Task: estimate the AM05 result for platinum diboride (PtB2) in #59.
Answer: density of states within about 0.2 eV of the Fermi level 0.314 states/eV per atom